Formula, Space group, Theory, K_0 [GPa]
Cu1 Sb3 Y3, P3m1, DFT (r2SCAN), 71
Rb3GdSc2O6, P63/mcm, DFT (r2SCAN), 97
Ga1 Mo2 Ta1, P4/nmm, DFT (PBEsol), 206
O4 Re1 Sr1, I4₁/a, DFT (r2SCAN), 73